We ran HSE06 on the (110) surface plane of Ta-Mo-Fe compound Ta$_{3}$Mo$_{2}$Fe [#123] (6.7 Å thin film) (remark: doubtful: it includes the strain energy of another functional's geometry) and found that its γ$_{surf}$ is 2.93 J/m^2.

We ran LDA on Sn$_{2}$Ni$_{4}$Sr$_{4}$Si$_{3}$Ge$_{3}$ [#8] (remark: doubtful: it includes the strain energy of another functional's geometry) and found that its ΔE$_{mix}$ vs. Cm Sr$_{2}$Ni$_{2}$SnSi$_{3}$ and Cm Sr$_{2}$Ni$_{2}$SnGe$_{3}$ is -0.732 meV/atom.

We ran EV93 on the Pt-Pd-Ni compound Pt$_{2}$PdNi$_{3}$ [#5] and found that its DOS within ~0.4 eV of E$_{F}$ is 1.328 states/eV per atom, its spin polarization P close to the Fermi level is -56.39 % and its largest local spin magnetic moment μ$_{spin}$ is 0.857 μB.

We ran HSE06 on Si$_{27}$PC$_{4}$ [#1] (near configuration) (remark: doubtful: it includes the strain energy of another functional's geometry) and found that its pair interaction energy (negative = attractive) is 0.765 eV.